DFT results

a-Al2O3-coated a-In3GaZn2O8, Al atom (bonded to 4 O at 1.80 to 2.18 Å and 1 S at 2.33 Å; bonded to the added S; 1.5 Å into the amorphous Al2O3 from the interface) at an O vacancy with added S (charge 0; 0.4 Å into the amorphous Al2O3 from the interface) in a stack by HSE06 ΔSCF (remark: atoms' shifts narrowly missed their lab check; one small model of the interface; includes a wider rearrangement of the stack; the frozen core made Al's shifts 12% off in test molecules) → Al 2p BE shift vs. the same atom without the defect -0.08 eV
Al2O3 on Al0.25Ga0.75N(0001), Al atom (bonded to 1 H at 1.69 Å and 4 O at 1.80 to 1.88 Å; bonded to the added H; 1.7 Å into the amorphous Al2O3 from the interface at the Ga face (0001) of Al0.25Ga0.75N) at interstitial H (charge -1; 0.3 Å into the amorphous Al2O3 from the interface at the Ga face (0001) of Al0.25Ga0.75N) in a stack by PBEsol ΔSCF on HSE06 geometries (remark: atoms' shifts narrowly missed their lab check; one small model of the interface; the glass has partly ordered; the frozen core made Al's shifts 12% off in test molecules; includes this model's interface dipole) → Al 2p binding energy minus its average over interior sites of the Al0.25Ga0.75N without the defect 0.00 eV, Al 2p binding energy shift due to initial-state effects, relative to the line averaged over the Al0.25Ga0.75N interior before the defect is introduced -0.43 eV, core-hole relaxation part of the Al 2p chemical shift with respect to the mean line inside the defect-free Al0.25Ga0.75N 0.43 eV